Crystal & Symmetry & System & Method & Remark & Result & experimental value \\
\hline
orthorhombic BaF$_{6}$Ge$_{2}$ & #71 & - & DFT (PBEsol) & without LO-TO splitting & ω$_{max}$(Γ) 366 cm^-1 & - \\
cubic HfK$_{2}$O$_{6}$Te & #225 & uniaxially strained by -2.4% along [001] & DFT (PBEsol) & - & cell volume per atom 12.6 Å^3/atom & - \\
triclinic AuBrSe & #2 & - & PET-OMAD-S+D3(BJ) (machine-learned potential) & - & highest zone-center phonon frequency of the computed cell 255.3 cm^-1 & - \\
monoclinic AlKSSe & #5 & - & PET-MAD-S 1.6 (machine-learned potential) & doubtful: the cell and its end members may not have kept one structure & KAlS$_{2}$–KAlSe$_{2}$ mixing energy (C2 endmembers as reference) 5.751 meV atom⁻¹ & - \\
Fe3Ga & Immm & +2% uniaxial strain along [010], other dimensions held & SCAN & - & magnetization M 1.92 Bohr magnetons per atom & - \\
orthorhombic AlIn & #63 & - & r2SCAN meta-GGA & - & a-axis lattice constant 3.049 Å; unit-cell parameter b 18.19 Å; lattice parameter c 3.060 Å; mass per unit volume 5.551 g/cm3; average nearest-neighbor distance 2.927 Å & - \\
CsCl-type CoSi & Pm-3m & - & MS-B86bl & doubtful: it includes the strain energy of another functional's geometry & ΔE (vs. P213 phase) 142.4 meV atom⁻¹ & - \\
tetragonal C$_{2}$SiTi & #115 & - & DFT (PBEsol) & - & C$_{13}$ 139.0 GPa; C$_{33}$ 302.2 GPa; C$_{44}$ 47.26 GPa; VRH Poisson's ratio 0.363; polycrystalline longitudinal sound velocity 8.639 km s⁻¹; aggregate shear-wave velocity V$_{S}$ 4.003 km s⁻¹ & - \\
hcp Ca & #194 & - & DFT (PBEsol) & - & compression modulus 18 GPa & Ca (fcc, Fm-3m): bulk modulus = 18.4 GPa \\
rhombohedral AlGa$_{4}$Sb$_{5}$ & #160 & - & DFT (PBEsol) & - & C$_{33}$ 104.7 GPa; C$_{44}$ 27.25 GPa; VRH Poisson's ratio 0.253; hardness (Vickers, empirical estimate) 4.657 GPa; polycrystalline longitudinal sound velocity 4.193 km s⁻¹; aggregate shear-wave velocity V$_{S}$ 2.413 km s⁻¹ & - \\
rhombohedral HfMgN$_{2}$ & #166 & under 2.5 GPa & DFT (PBEsol) & - & calculated bandgap 1.14 eV & - \\
tetragonal Mg$_{2}$O$_{3}$Zn & #139 & uniaxially strained by +0.8% along [001] & GLLB-SC & - & calculated E$_{g}$ (direct) 5.319 eV & - \\